Simulation summary

Calculations on the (116) surface of chalcopyrite MgSiP2 (space group I-42d) with r²SCAN yield a surface energy of 1.05 J/m2.
With r2SCAN+rVV10, we obtain for the (10-10) surface plane of Mg3In4 (space group R-3, No. 148) a surface energy of 0.58 J/m2.
Calculations on the (011) surface plane of Zn12As7Te2 (space group C2/m, No. 12) with r²SCAN (remark: perhaps lowered by a distortion) yield a surface energy of 0.38 J/m2.
With r²SCAN, we obtain for NiMn3Mo2N6 (space group R-3m) a bulk modulus of 242 GPa.
Calculations on NaPt2Al (space group P4/mmm, No. 123) with r2SCAN+rVV10 yield a net moment of 0.00 μB/atom.
Calculations on Lu2Sc2O4(OH)2Se (space group R-3m) with vdW-DF-cx yield a density of 6.51 g/cm³ and an energy above competing phases of 89 meV/atom.
Calculations on ordered ZrFeGe0.5Si0.5 (space group Pmma, No. 51) with r²SCAN yield a shear modulus of 81 GPa and a Young's modulus of 204 GPa.
Calculations on PrZnAsO (space group P4/nmm, No. 129) with r²SCAN yield a bulk modulus of 77 GPa.